Computed values

tetragonal VRuCu₂ (space group P4/mmm, tetragonal) / PET-OMat-S (machine-learned potential) / lowest q = 0 optical phonon frequency ν_opt (minus sign if imaginary) 157.7 cm^-1
Au12InSn2 (space group I4/m) / PET-OMAD-S (machine-learned potential) / lowest q = 0 optical phonon frequency ν_opt (minus sign if imaginary) 39.35 cm^-1